{"compound": "bare NiAl(110)", "system": "ordered monolayer of the amine C4H11N (R-NH2 → RNH2*, R = butyl)", "method": "rev-vdW-DF2", "remark": "not checked against measurements; a small difference, which magnifies errors", "reaction energy per added molecule (on going from 3.46 to 4.33 per nm², negative if favourable) [eV]": -0.7}